Calculated properties

- ordered YSc0.5Ga0.5N2 (space group C2/m, No. 12), neutral H in an interstitial position, 32-atom supercell: DFT (r2SCAN) computed widest band gap in the vicinity of the Fermi level 1.121 eV, computed electronic gap between occupied and empty levels 0.000 eV
- Fe4PtPd (space group P2/m, No. 10): DFT-PBEsol magnetization M 1.89 Bohr magnetons per atom
- ordered W0.8Mo0.2S1.4Se0.6 (space group Cm, No. 8), isolated sheet, number of layers: 2: DFT (LDA) (remark: doubtful) ionization energy 5.63 eV
- (100)-oriented Nb2S surface (space group C2/m, No. 12), 6.8 Å slab: r2SCAN+SOC work function 3.88 eV
- (110)-oriented barium metaniobate surface (space group C2/m, No. 12), 10.8 Å slab: hybrid DFT (HSE06) ionization energy 7.60 eV
- PtSi2 (space group Pnnm, No. 58), Sn-on-Pt substitution, 1/8 substitution: r2SCAN+rVV10+SOC density of states within about 0.4 eV of the Fermi energy 0.253 states/eV per atom
- BeHg3Te4 (space group Amm2), Br substituting for Te (next to 1 Be and 3 Hg), 1 in 16: DFT (r2SCAN) substitution energy E_sub -0.17 eV
- Sc5SnBi4 (space group I4/m), (100) surface, 9.4 Å film: DFT-PBEsol work function 4.34 eV
- YB (space group R-3m, No. 166): DFT (r2SCAN) a 3.347 Å, unit-cell parameter c 21.30 Å
- (11-20)-oriented RbLiSnCl6 surface (space group P312, No. 149), 9.7 Å slab: HSE12 computed energy gap 3.18 eV
- (100)-oriented Co2Pt surface (space group Pnma, No. 62), 7.7 Å slab: DFT-PBEsol density of states within about 0.2 eV of the Fermi energy 1.098 states/eV per atom, spin polarisation of the electronic states near the Fermi level -57.40 %, max. atomic spin moment m_s 1.978 μ_B
- (110)-oriented LaGa4Al surface (space group Cmcm, No. 63), 4.3 Å slab: DFT (r2SCAN) mean NN distance 2.625 Å, separation of the film's two opposite outermost atomic planes 2.852 Å, minimum atomic pair distance r_min 2.445 Å
- ScZrInGa (space group P4mm, No. 99): DFT-PBEsol incompressibility 93 GPa
- Cu2ZnSnS4 (space group I-4), Ga substituting for Cu (site 1 of 2), 1 in 10: MACE-MPA-0 (machine-learned potential) substitution energy E_sub 0.09 eV
- (101)-oriented Ti4SiBi2 surface (space group I4/mcm, No. 140), 8.9 Å slab: DFT (r2SCAN) mean NN distance 2.602 Å, separation of the film's two opposite outermost atomic planes 7.822 Å, minimum atomic pair distance r_min 2.449 Å
- HfRe3S4Te4 (space group R3m, No. 160), neutral S monovacancy (next to 1 Hf and 2 Re), 24-atom supercell: optB88-vdW density of states within about 0.4 eV of the Fermi energy 0.539 states/eV per atom
- Sr2Au3Ga4Bi (space group P-4m2, No. 115), neutral Au monovacancy (8-fold site), 30-atom supercell, referenced to the pure elements: MACE-MPA-0 (machine-learned potential) E_form 0.70 eV
- TiVGe (space group Pnma), (100) surface, 6.6 Å film: DFT (r2SCAN) (remark: doubtful: the cells may be in different spin or electronic states, so their differences needn't come from the stated change) density of states within about 0.2 eV of the Fermi energy 0.730 states/eV per atom
- Zr8ZnO9 (space group R3, No. 146), two widely spaced dopants: DFT-PBEsol density of states within about 0.4 eV of the Fermi energy 0.365 states/eV per atom
- (110)-oriented MnNiSn surface (space group F-43m, No. 216), 4.1 Å slab: PBEsol+DMFT largest persistent d-electron local moment in the paramagnet 3.869 μ_B, maximum equal-time d-shell moment 3.955 μ_B
- (100)-oriented Zr4CoNi surface (space group I422, No. 97), 9.5 Å slab: DFT (r2SCAN) mean NN distance 2.547 Å, separation of the film's two opposite outermost atomic planes 8.325 Å, minimum atomic pair distance r_min 2.435 Å
- (10-10)-oriented NaICl2 surface (space group P63/mmc, No. 194), 7.6 Å slab: hybrid DFT (HSE06) computed direct band gap 2.731 eV
- YMoO3 (space group Pnma): DFT-PBEsol (remark: not the ground state; doubtful) V/N 11.5 Å^3/atom
- Y2CdGe2 (space group P4/mbm): DFT-PBEsol density of states within about 0.4 eV of the Fermi energy 0.322 states/eV per atom